DFT results

PBEsol+SOC run on MgCe₂Ni₂ [P4/mbm], (1 0 0) slab, film thickness 3.7 Å finished: electronic density of states near the Fermi level (within about 0.2 eV) = 3.296 states/eV per atom, max. atomic spin moment m_s = 0.863 Bohr magnetons, maximum on-site orbital magnetic moment (absolute value) = 0.754 Bohr magnetons